Calculated properties

MACE-MPA-0 (machine-learned potential) gives a (112̄0) slab of NiPt₂Ge₄ in #166 (thickness t = 9.8 Å) a surface energy of 0.92 J/m2. HSE06 gives the (010) surface of Bi2InS4Cl in C2/m (3.9 Å film) a surface energy of 0.14 J/m2. PBEsol gives a (112̄0) slab of Al₄AgCo₂Ir in #166 (thickness t = 6.3 Å) a surface energy of 1.69 J/m2. PBEsol gives a (112̄0) slab of Al₂PtIrMg₄ in #187 (thickness t = 4.3 Å) a surface energy of 1.30 J/m2. r2SCAN predicts that a (101̄0) slab of Ga₃RhIr₂Mg₃ in #189 (thickness t = 18.8 Å) has a surface energy of 1.66 J/m2. PBEsol predicts that the (100) surface of Sc2Ti2Sn2O in I4/mmm (6.2 Å film) has a surface energy of 1.54 J/m2. TM predicts that a (0001) slab of SnPd₆Ca₂ in #164 (thickness t = 6.0 Å) (remark: doubtful: it includes the strain energy of another functional's geometry) has a surface energy of 1.24 J/m2. r2SCAN gives the (110) surface of Fe3Pt2Ni in P4/mmm (5.6 Å film) a surface energy of 2.28 J/m2. PBEsol predicts that a (110) slab of Sn₂Ir₂Ca in #129 (thickness t = 8.7 Å) has a surface energy of 1.11 J/m2. MACE-MPA-0 (machine-learned potential) predicts that a (112̄0) slab of ordered Sn₀.₄Ge₀.₆Se₀.₂Te₀.₈ in #160 (thickness t = 8.5 Å) has a surface energy of 0.20 J/m2. HISS gives a (112̄0) slab of CuCo₅ in #187 (thickness t = 7.4 Å) (remark: doubtful: it includes the strain energy of another functional's geometry) a surface energy of 1.04 J/m2. PET-OMat-S (machine-learned potential) predicts that a (110) slab of Pd₄RhTi₅ in #123 (thickness t = 8.0 Å) has a surface energy of 1.73 J/m2. r2SCAN+SOC predicts that a (101̄0) slab of Zn₃Cu₂PtHf₃ in #189 (thickness t = 11.8 Å) (remark: doubtful: it includes the strain energy of another functional's geometry) has a surface energy of 2.23 J/m2. HSE06 gives a (100) slab of SnSrS₂F in #129 (thickness t = 5.8 Å) (remark: doubtful: it includes the strain energy of another functional's geometry) a surface energy of 0.54 J/m2. r2SCAN predicts that a (110) slab of Zn₂AuLa₃ in #123 (thickness t = 10.5 Å) has a surface energy of 0.84 J/m2. optPBE-vdW gives the (110) surface of Ti4Ta4W3 in C2/m (8.9 Å film) (remark: doubtful: it includes the strain energy of another functional's geometry) a surface energy of 2.55 J/m2.